Simulation summary

compound	space group	system	functional	remark	result
Al7BN8	Cm	potassium interstitial (K_i), atomically ordered alloy	r2SCAN with HSE06 band edges	a lower state may be missing; the guest may have taken a host atom's site; the carriers may be the host's own	zero phonon line (hole capture at charge 0) 3.63 eV; relaxation energy (hole capture at charge 0) 1.51 eV; emission width at 300 K (hole capture at charge 0) 0.83 eV
HfZrO4	P-1	silver substituting for zirconium (Ag_Zr), atomically ordered alloy	r2SCAN with HSE06 band edges	-	zero phonon line (hole capture at charge -3) 3.02 eV; relaxation energy (hole capture at charge -3) 0.94 eV; mean phonon energy (hole capture at charge -3) 55 meV; classical barrier to nonradiative capture (hole capture at charge -3) 1.14 eV; emission width at 300 K (hole capture at charge -3) 0.60 eV
rhombohedral LaAlO3	R-3c	Rh on Al's site	hybrid DFT (HSE06)	-	zero phonon line (electron capture at charge +1) 4.03 eV; relaxation energy (electron capture at charge +1) 0.87 eV; mean phonon energy (electron capture at charge +1) 82 meV; lower bound on the Huang Rhys factor (electron capture at charge +1) 10.6; classical barrier to nonradiative capture (electron capture at charge +1) 2.89 eV; emission peak if radiative (electron capture at charge +1) 3.16 eV
cubic GaP	-	platinum interstitial (Pt_i)	DD-RSH-CAM	a lower state may be missing; this method missed its lab check on levels	zero phonon line (electron capture at charge +1) 1.90 eV; relaxation energy (electron capture at charge +1) 0.25 eV; mean phonon energy (electron capture at charge +1) 26 meV; lower bound on the Huang Rhys factor (electron capture at charge +1) 9.6; classical barrier to nonradiative capture (electron capture at charge +1) 2.69 eV; emission peak if radiative (electron capture at charge +1) 1.65 eV
zinc-blende ZnS	F-43m	interstitial Ru	DD-RSH-CAM	a lower state may be missing; this method missed its lab check on levels	zero phonon line (electron capture at charge +2) 2.41 eV; relaxation energy (electron capture at charge +2) 0.64 eV; mean phonon energy (electron capture at charge +2) 30 meV; lower bound on the Huang Rhys factor (electron capture at charge +2) 21.0; classical barrier to nonradiative capture (electron capture at charge +2) 1.23 eV; emission peak if radiative (electron capture at charge +2) 1.77 eV
WO3	P21/c	nickel interstitial (Ni_i)	r2SCAN with HSE06 band edges	a lower state may be missing	zero phonon line (electron capture at charge +3) 1.61 eV
alpha-quartz GeO2	P3121	manganese substituting for germanium (Mn_Ge)	DD-RSH-CAM	this method missed its lab check on levels	zero phonon line (electron capture at charge 0) 4.36 eV; relaxation energy (electron capture at charge 0) 1.55 eV; mean phonon energy (electron capture at charge 0) 103 meV; lower bound on the Huang Rhys factor (electron capture at charge 0) 15.1; classical barrier to nonradiative capture (electron capture at charge 0) 1.28 eV; emission peak if radiative (electron capture at charge 0) 2.81 eV
MgZnSe2	P-4m2	rhodium substituting for magnesium (Rh_Mg), atomically ordered alloy	r2SCAN+rVV10 with HSE06 band edges	-	zero phonon line (electron capture at charge +1) 2.15 eV; relaxation energy (electron capture at charge +1) 0.34 eV; mean phonon energy (electron capture at charge +1) 24 meV; lower bound on the Huang Rhys factor (electron capture at charge +1) 14.2; classical barrier to nonradiative capture (electron capture at charge +1) 2.43 eV; emission width at 300 K (electron capture at charge +1) 0.32 eV
GaAl7N8	Cm	silver substituting for aluminum (Ag_Al), ordered compound, not a random alloy, Wyckoff site 2a, 4 × N at d_avg = 1.90 Å	r2SCAN with HSE06 band edges	-	zero phonon line (hole capture at charge -2) 2.68 eV; relaxation energy (hole capture at charge -2) 0.53 eV; mean phonon energy (hole capture at charge -2) 63 meV; lower bound on the Huang Rhys factor (hole capture at charge -2) 8.3; classical barrier to nonradiative capture (hole capture at charge -2) 2.20 eV; emission width at 300 K (hole capture at charge -2) 0.47 eV
B-Nb2O5	C2/c	interstitial Au	r2SCAN with HSE06 band edges	a lower state may be missing	zero phonon line (hole capture at charge +2) 2.22 eV; relaxation energy (hole capture at charge +2) 1.22 eV; mean phonon energy (hole capture at charge +2) 49 meV; lower bound on the Huang Rhys factor (hole capture at charge +2) 24.9; classical barrier to nonradiative capture (hole capture at charge +2) 0.21 eV; emission width at 300 K (hole capture at charge +2) 0.67 eV
alpha-MoTe2	-	iridium substituting for molybdenum (Ir_Mo)	DD-RSH-CAM	-	zero phonon line (hole capture at charge -1) 0.74 eV; relaxation energy (hole capture at charge -1) 0.12 eV; mean phonon energy (hole capture at charge -1) 13 meV; lower bound on the Huang Rhys factor (hole capture at charge -1) 8.8; classical barrier to nonradiative capture (hole capture at charge -1) 0.84 eV; emission peak if radiative (hole capture at charge -1) 0.63 eV
Aurivillius-phase SrBi2Ta2O9	Cmc21	lithium substituting for bismuth (Li_Bi)	r2SCAN with HSE06 band edges	a charge may not be stable	zero phonon line (electron capture at charge +2) 2.47 eV; relaxation energy (electron capture at charge +2) 1.59 eV; classical barrier to nonradiative capture (electron capture at charge +2) 0.12 eV